DFT results

GGA-PBEsol predicts that In₄Cl₃Br (space group P4/mmm) (at p = 1.5 GPa) has a lattice constant a of 3.720 Å, a lattice constant c of 14.77 Å, a density of 5.245 g/cm³, a mean distance to the nearest neighbour of 3.201 Å, a shortest distance from In to its first shell of neighbours of 3.187 Å and a longest distance from In to its first shell of neighbours of 3.946 Å.

PET-OMAD-S (machine-learned potential) gives MgZnGe₂O₆ (space group R3) a bulk modulus of 175 GPa.

GGA-PBEsol predicts that Pb₅Se₃Te₂ (space group C2/m) (-2.4% isotropic strain within the (0001) plane) has a volume of 30 Å³ per atom.

GGA-PBE gives RuNiCu (space group Fmm2) a volume of 13 Å³ per atom.

PET-OMAD-S+D3(BJ) (machine-learned potential) gives LiGaS₂ (space group P3̄m1) (+3% isotropic strain within the (0001) plane) an energy relative to the unstrained cell of 15.30 meV/atom and a mean in-plane stress, positive in tension of 4.979 GPa.

LDA (VWN) predicts that IrPtAl₂ (space group P4/mmm) (with the lattice vectors of CoPtAl₂) has a density of states within about 0.2 eV of the Fermi level of 0.491 states/eV per atom and a mean Fermi velocity of 4.322 10⁵ m/s.

SevenNet-0+D3(BJ) (machine-learned potential) predicts that Ca₂SrSnF₈ (space group P4mm) has a volume of 15 Å³ per atom.

DFT-LDA gives Cu2ScAlO4 (space group P2/m) (remark: doubtful) a mean electron effective mass of 0.58 electron masses.

DFT-LDA predicts that Zr₄Sb₅P₃ (space group Pm) has a density of 7.106 g/cm³, a mean distance to the nearest neighbour of 2.771 Å, a lattice constant a of 6.982 Å, a lattice constant b of 3.723 Å, a lattice constant c of 9.598 Å and a β of the conventional cell of 92.35 °.

PET-OMat-S+D3(BJ) (machine-learned potential) predicts that In₈Te₂Se₃S₃ (space group Cm) (remark: without LO-TO splitting) has a highest zone-center phonon frequency of 272 cm⁻¹.

GGA-PBE gives IrPt₂NiSi₄ (space group Pm) (at p = 4 GPa) a longest distance from Pt to its first shell of neighbours of 2.922 Å and a change in volume of -2.059 %.

GGA-PBEsol gives HfZrTiSe6 (space group P3m1) a formation energy of -1.0 eV per atom.